Computed values

oxygen vacancy near the a-ZrO$_2$/a-Al$_2$O$_3$ interface, 4.1 Å deep in the a-Al$_2$O$_3$ layer measured from interface 1, bonded to 3 Al by HSE (remark: one site in one model; includes a wider rearrangement of the stack; not converged with the cell's size; this method missed its lab check; includes rebonding) -> vertical charge transition level above the VBM of amorphous ZrO$_2$ (charge 0 → +1) 2.32 eV, E$_{relax}$ after vertical transition (0 → +1) 2.01 eV, ΔQ between the relaxed geometries of charge states +1 and 0 7.8 amu^½ Å